formula; system; method; remark; result
β-phase Si3N4(0001) with 6.0 NH2 and 6.0 NH per square nanometre and N2O adsorbed on it; 0.67 intact molecules per nm²; r2SCAN+rVV10; -; "min. nonbonded d(O···H), O in adsorbate, H in surface 2.54 Å; largest Δr(N–O) upon adsorption 0.002 Å; largest change in N–N bond distance upon adsorption -0.002 Å"
Hf(MeCp)2Me(OMe) adsorbed on amorphous SiO2 with 4.1 Si-CH3 per nm²; 0.69 intact molecules per nm²; r2SCAN+rVV10; one small patch, and a learned potential made the glass; "min. nonbonded d(O···H), O in adsorbate, H in surface 2.35 Å; largest Δr(Hf–C) upon adsorption -0.043 Å; largest Δr(Hf–O) upon adsorption 0.017 Å"
O2 adsorbed on 4H-SiC(0001), with one OH on each top Si atom; coverage 1.02 per nm², intact; r2SCAN+rVV10; an idealized termination; "min. nonbonded d(O···H), O in adsorbate, H in surface 2.50 Å; largest change in O–O bond distance upon adsorption 0.000 Å"
Si(OEt)4 adsorbed on Si(111), with one H on each top Si atom; 0.87 intact molecules per nm²; r2SCAN+rVV10; -; min. nonbonded d(O···H), O in adsorbate, H in surface 2.65 Å